Calculated properties

When an O vacancy (charge 0; 2.0 Å into the amorphous SiO2 from the interface; nearest its centre are Si at 1.4 Å, Si at 1.6 Å and O at 2.1 Å) in a stack of SiO2 on (11-20) 4H-SiC is calculated with PBEsol on HSE06 geometries (remark: atoms' shifts narrowly missed their lab check; one small model of the interface), the initial-state O 1s binding-energy shift caused by the defect (one atom 2.8 Å from the defect's centre) is -0.07 eV, the initial-state C 1s binding-energy shift caused by the defect (one atom 2.8 Å from the defect's centre) is -0.15 eV, the initial-state Si 2p binding-energy shift caused by the defect (one atom 3.3 Å from the defect's centre) is -0.05 eV, the initial-state Si 2p binding-energy shift caused by the defect (one atom 3.4 Å from the defect's centre) is 0.03 eV, the initial-state O 1s binding-energy shift caused by the defect (one atom 3.5 Å from the defect's centre) is 0.01 eV and the initial-state Si 2p binding-energy shift caused by the defect (one atom 3.7 Å from the defect's centre) is -0.03 eV.